At the r²SCAN level, Ba2CaPt2 in Immm shows an unscreened Drude plasma frequency ħω_p of 3.24 eV, a minimum Drude plasma frequency over polarization directions of 2.70 eV, a position of the lowest plasmon resonance of 6.30 eV, a localized surface plasmon resonance quality factor −ε_1/ε_2 at 633 nm of 0.07, an opaque-surface solar absorptance α_sol of 54 % and a visible light transmission (VLT) through a 10 nm film of 44 %.